Calculated properties

apatite-type Sr5(PO4)3F was studied in HSE06, where its theoretical bandgap equals 7.1 eV.
Si8BAs (P1) (compare: mixture) was studied in RPBE against the same mixture, where its RPBE energy relative to the mixture of competing phases equals 48 meV/atom.
Within GGA-PBE, Ba2OsC2 (P-3m1) is found to have a mass density of 6.76 g cm⁻³, an E_hull (compound itself excluded from the hull) of 90 meV/atom, a cohesive energy of the solid of 5.54 eV/atom and a DOS at E_F of 0.14 per eV per atom.
KZnScSe3 (P2_1/m) was studied in r²SCAN, where its high-frequency dielectric constant ε_∞ equals 5.50.